W + Pb system (two neutral atoms in free space), lowest-energy electronic state found by scalar-relativistic r2SCAN => ε_HOMO(R = 1 Å) -4.93 eV, ε_HOMO(R = 1.1 Å) -4.80 eV, ε_HOMO(R = 1.2 Å) -5.52 eV, ε_HOMO(R = 1.3 Å) -5.21 eV, ε_HOMO(R = 1.4 Å) -4.30 eV, ε_HOMO(R = 1.5 Å) -4.56 eV